At the HSE06-D3(BJ)//r²SCAN+rVV10 with a ωB97M-V cluster correction level, the etch step (*O)3Si(OH) + HF(g) → (*O)2SiF(OH) + *OH (HF breaking the Si-O back bond, with a neighbouring group of the surface as the proton's relay) on α-quartz SiO2(10-10) surface with 7.6 vicinal Si-OH groups per nm² (1.31 nm² surface cell) (remark: not checked against measurements) shows an adsorption energy before reaction (negative if bound) of -0.63 eV and a reaction energy (from the separated reactants to the product) of -0.09 eV.